Zr₅Ge₃ [#193], tantalum substituting for zirconium (15-fold site), 10% Ta doping
functional: HSE
density of states within about 0.4 eV of the Fermi level: 0.447 states/eV per atom

Fe₅Al₈ [#217]
functional: HSE
density of states within about 0.4 eV of the Fermi level: 0.308 states/eV per atom
spin polarisation near the Fermi level: -15.86 %
largest spin moment on one atom: 2.629 μB

CsH₄AlO₂F₄ [#15], neutral hydrogen self-interstitial, 24 atoms per supercell
functional: LDA
net spin moment of the cell: 1 μB
largest spin moment on one atom: 0.710 μB

La₂Rh₂Pd(100) slab [#71], 9.1 Å thick layer
functional: GGA-PBEsol
work function: 3.16 eV

La2Sc2Ge2N [I4/mmm], (100) surface, 8.7 Å film
functional: HSE
calculated band gap: 0.00 eV

Ni₃Ge₂ [#166]
functional: PET-OMat-S (machine-learned potential)
volume: 13.4 Å³/atom

CaSc2O4 [Cmcm], Na substituting for Ca, 1 in 6
functional: r²SCAN
lattice constant a: 3.113 Å
lattice constant b: 10.32 Å
lattice constant c: 10.31 Å
mean distance from the doped site to its 6 nearest neighbours: 2.453 Å
change in volume per atom: -0.070 %

HgInTeI [#156]
functional: r2SCAN+D3(BJ)
lattice constant a: 4.324 Å
lattice constant c: 9.080 Å
density: 6.435 g/cm³
mean distance to the nearest neighbour: 2.796 Å
mean distance from In to its 4 nearest neighbours: 2.794 Å

Ir₄Co₅ [#139]
functional: GGA-PBEsol
net magnetic moment: 0.63 μB/atom

ordered TlCl₀.₆Br₀.₄ [#12]
functional: r2SCAN+SOC
remark: doubtful: it includes the strain energy of another functional's geometry
formation energy: -1.02 eV/atom

FePdPt3 [Cm]
functional: GGA-PBEsol
formation energy: -0.11 eV/atom

NaBa₃Ta₂O₉ [#164], neutral vacancy on the oxygen sublattice (next to 1 Ta), 45-atom supercell, elemental reference states
functional: GGA-PBEsol
formation energy: -0.88 eV